Computed values

Task: estimate the r2SCAN with HSE06 band edges result for Sn on Bi's site in BiCdS2Br [C2/m] (in the growth that favours it most) (remark: further charges may be stable).
Answer: midgap formation energy 0.53 eV